First-principles data

## interstitial hydrogen close to the interface between SiO2 and GaN(1-100), 2.1 Å from interface 1 in a-SiO2, bonded to 1 O for q = +1 and to 1 Ga for q = -1
TASK results
remark: one site in one model; its depth differs with its charge; the same calculation in HSE06 missed its lab check
+1/-1 trap level above the GaN valence band edge: 2.92 eV

## an N vacancy with added H and F near the interface of Al2O3 on GaN(0001), 1.5 Å into the GaN from interface 1, the Ga face, (0001), of GaN against Al2O3
DFT-HSE06 results
remark: one site in one model; this method missed its lab check
+1/-1 trap level above the GaN valence band edge: 2.83 eV

## an N dangling bond (backed by two Si and one Ga) near the interface of Si3N4 on the polar faces of GaN, 1.4 Å into the amorphous Si3N4 from interface 1, the Ga face, (0001), of GaN against Si3N4
DFT-r2SCAN results
remark: one site in one model; the glass itself may hold the carrier; the carrier is trapped on other atoms nearby; the same calculation in HSE06 missed its lab check
0/-1 trap level above the GaN valence band edge: 0.85 eV